compound; symmetry; system; theory; remark; result
Ni(C₂H₅)Cl + Zn(C₂H₅)₂ → Ni(C₂H₅)₂ + Zn(C₂H₅)Cl (gas-phase ligand exchange); -; -; ωB97M-V//ωB97X-D3(BJ); not checked against measurements; "reaction enthalpy at 298 K -37.2 kJ/mol; Gibbs energy of reaction at 100 °C and 1 bar -26.6 kJ/mol; Gibbs energy of reaction at 200 °C and 1 bar -24.3 kJ/mol; Gibbs energy of reaction at 300 °C and 1 bar -22.1 kJ/mol; Gibbs energy of reaction at 400 °C and 1 bar -20.0 kJ/mol"
pre-reaction complex of the gas-phase ligand exchange WHF₅ + BH₃ → WH₂F₄ + BH₂F; -; singlet; ωB97X-D3(BJ); -; "entropy at 298 K and 1 bar relative to the separated reactants -170.4 J/(mol K); W-B distance (additional bond between the two reactants) 2.43 Å; W-B Mayer bond order (additional bond between the two reactants) 0.46; H-B distance (additional bond between the two reactants) 1.28 Å; H-B Mayer bond order (additional bond between the two reactants) 0.50; total Hirshfeld charge on the first reactant's atoms 0.13 e"
2H-WS₂; -; nitrogen at the sulfur position complexed with a sulfur-site vacancy (NS–VS), 2H polytype, at the measured lattice, charge +1, C3v symmetry, local vibrational mode: the 2nd highest of 2; hybrid DFT (HSE06); -; harmonic wavenumber 491 cm-1
ZrN (zirconium nitride); Fm3̄m, cubic; unsupported nanowire of diameter 1.07 nm with its axis along [110], made, 24 atoms per repeat, as Zr12N12; PBEsol on rescaled r²SCAN geometries; this method missed its lab check on elements' work functions; work function 3.67 eV
elementary step cyclo[C(CH₂)CCCHCH(O)]* + O* -> cyclo[C(CH)CCCHCH(O)]* + OH* on the Ir(100) surface; -; -; harmonic transition-state theory on RPBE//rev-vdW-DF2; -; "log10 of the forward rate constant in s⁻¹ (200 °C, per site at unit coverages) -0.9; log10 of the forward rate constant in s⁻¹ (300 °C, per site at unit coverages) 1.5; log10 of the forward rate constant in s⁻¹ (400 °C, per site at unit coverages) 3.1; log10 of the backward rate constant in s⁻¹ (300 °C, per site at unit coverages) 4.4"
HF attack on the germanium model cluster Ge(GeH₃)(OH)₂-GeH₃ with Ge–Ge bond rupture in aqueous solution; -; 6 further explicit waters, etchant at 1 mol/L, associative path; ωB97M-V/SMD//B3LYP-D4; "this method missed its lab check; ωB97M-V's barriers for Ge and SiGe are far above those from measured etch rates"; "gas-phase electronic part of the Gibbs energy barrier at 25 °C 60.1 kJ/mol; continuum solvation part of the Gibbs energy barrier at 25 °C -8.0 kJ/mol; zero-point part of the Gibbs energy barrier at 25 °C 12.2 kJ/mol; thermal enthalpy part of the Gibbs energy barrier at 25 °C -3.7 kJ/mol; entropic (-TΔS) part of the Gibbs energy barrier at 25 °C 64.3 kJ/mol"
amorphous indium gallium oxide with an atomic In:Ga ratio of 1:5; -; "O atom (neighbours Ga at 1.86 Å (which has 4 O), Ga at 1.91 Å (5 O), In at 2.14 Å (6 O); 3.73 Å from the defect) at an O vacancy (charge +2; the missing O was bonded to 1 In and 2 Ga; nearest metals Ga at 2.5 Å, In at 2.7 Å, In at 3.4 Å, Ga at 3.6 Å and Ga at 3.7 Å)"; HSE06 ΔSCF on r²SCAN geometries; "not checked against measurements; a learned potential made the glass; includes a lasting rearrangement of the glass; without the cell's charged background, about 0.2 eV higher per unit of positive charge"; core-level O 1s binding-energy shift (relative to its element's mean in the defect-free film) -0.44 eV
V₂N (vanadium nitride); P3̄1m, trigonal; carbon interstitial (Cᵢ), most stable site, C taken from diamond; r²SCAN+rVV10 on rescaled r²SCAN geometries; "not checked against measurements; the lowest interstitial has a host atom off its site, which may take a high barrier to reach; in the undisturbed crystal it would dissolve less, bind to vacancies more strongly and perhaps move faster"; solution energy (without zero-point energy) -0.12 eV
a parallel bilayer of MoSi2N4 sliding from AbBcBbA BcCaCcB to AbBcBbA CaAbAaC stacking; -; under a vertical pressure of 4 GPa, sites lettered from the bottom, anions in capitals; optB86b-vdW; the same calculation in r2SCAN+rVV10 missed its lab check; width of a shear domain wall (Frenkel-Kontorova model) 4.92 nm
adsorbate-free InP(110); -; "band of the antisymmetric Si-C stretch of CH3 bonded to Si (mixed with the rock of CH3 bonded to Si; one mode per cell) at the reacting site after the step SiMe3(NMe2) → SiMe3* + NMe2*, 1.5 nm² cell"; r²SCAN+rVV10; "not checked against measurements; the product may have lower forms"; infrared intensity (per cell, field normal to the surface) 0.9 km/mol
otherwise clean InN(112̄0) surface; -; reaction Cl* + H* → HCl(g) (recombinative desorption) at two bonded surface atoms (In-Cl and N-H), 1.40 nm² cell; r²SCAN+rVV10; -; zero-point correction to the reaction energy (to the separated products) -0.15 eV
InGaZnO₄ in a low-density amorphous state at 5.24 g/cm³; -; "O atom (bonded to 2 In and 1 Zn; to 1 In and 2 Zn without the defect; 2.77 Å from the defect) at an O vacancy with one H 3.7 Å away (charge -1; as H on metal; the missing O was bonded to 1 In and 2 Zn; the metals nearest to the vacant site are In at 1.7 Å, Zn at 1.8 Å, Zn at 1.9 Å, Zn at 2.5 Å and Zn at 3.2 Å)"; DFT (r2SCAN); "not checked against measurements; a learned potential made the glass; metals trap two of the electrons, and in HSE06 such forms are almost never as stable as charge +1; without the cell's charged background, about 0.2 eV higher per unit of positive charge; with the core hole its sign may differ"; "initial-state O 1s binding-energy shift (relative to its element's mean in the defect-free film) -0.15 eV; initial-state O 1s binding-energy shift (relative to the same atom without the defect) 0.08 eV"